formula, symmetry, system, functional, remark, energy of formation [eV/atom], experimental value
Mo3AsP2, R32, -, MS0, -, -0.4, -
SmScGe, I4/mmm, -, r2SCAN meta-GGA, -, -0.8, -
Pb4SnSe5, Immm, -, r2SCAN meta-GGA, -, -0.6, -
LaPdPt3Al3, P2/m, -, r2SCAN meta-GGA, -, -1.1, -
Y5S6, C2/m, -, DFT-LDA, doubtful: it includes the strain energy of another functional's geometry, -2.3, -
Y4Bi3PS4, I-42m, -, DFT-LDA, doubtful: it includes the strain energy of another functional's geometry, -1.4, -
Ti3Zn2O, P4132, -, HSE06 hybrid DFT, -, -1.0, -
CaSiO3, Cmcm, -, DFT-LDA, doubtful: it includes the strain energy of another functional's geometry, -3.3, CaSiO3 (phase not stated): formation enthalpy = -378.6 kcal/mol (298 K)
Hf4Ti2SiGe3, Amm2, -, DFT (PBEsol), -, -0.8, -
Sn5Ge3O8, Pmm2, -, TM, doubtful: it includes the strain energy of another functional's geometry, -1.3, -
Sr4Mg3Zn2, C2/m, -, r2SCAN+rVV10, -, -0.1, -
InAl4Sb5, Imm2, -, DFT-LDA, -, -0.1, -
HgTeSe2, C2/m, -, r2SCAN+D3(BJ), -, -0.1, -
Nb2MoSe2Te4, P3m1, -, r2SCAN+rVV10, -, -0.5, -
Zr4Cu4AlGa3, P-43m, -, DFT (PBEsol), -, -0.4, -
KSn2Se2S2, P1, -, HSE06 hybrid DFT, -, -0.7, -
Au7In6Sb2, P-3m1, -, PET-OMAD-S (machine-learned potential), -, -0.1, -
ZrTeSe4, P2/m, -, r2SCAN+D3(BJ), -, -0.8, -
VNi12Sb3, P4/mmm, -, DFT-LDA, doubtful: it includes the strain energy of another functional's geometry, -0.2, -
Ba2Ti3Se8, C2/m, -, MACE-MPA-0 (machine-learned potential), -, -1.3, -
ScNiSn, F-43m, -, mBEEF, doubtful: it includes the strain energy of another functional's geometry, -0.7, -
SrPbTe2, P-31m, -, HSE06 hybrid DFT, -, -1.2, -
Sr2IrPtSn4, Amm2, -, SevenNet-l3i5 (machine-learned potential), -, -0.7, -
ZrRuAl, P-62m, -, HSE06 hybrid DFT, doubtful: it includes the strain energy of another functional's geometry, -0.8, -
Zr6TeSe5, P-62m, -, PET-OMat-S (machine-learned potential), -, -1.2, -
Y2Rh2Zn, Immm, -, optB88-vdW, doubtful: it includes the strain energy of another functional's geometry, -0.9, -
ordered InTe0.25S0.75, Pm, -, PET-MAD-S 1.6+D3(BJ) (machine-learned potential), -, -0.6, -
Cu2ZrS3, P21/m, "sheet, 1 layer", r2SCAN+D3(BJ)-ATM+SOC, doubtful: it includes the strain energy of another functional's geometry, -0.9, -
MnMoP2, P63/mmc, -, r2SCAN meta-GGA, doubtful, -0.6, -
CaGa2P2O7, R32, -, HSE06 hybrid DFT, -, -2.1, -
W4S6TeSe, Pm, -, MACE-MPA-0+D3(BJ) (machine-learned potential), -, -0.8, -
HfZrW4O16, C2/m, -, rev-vdW-DF2, -, -2.6, -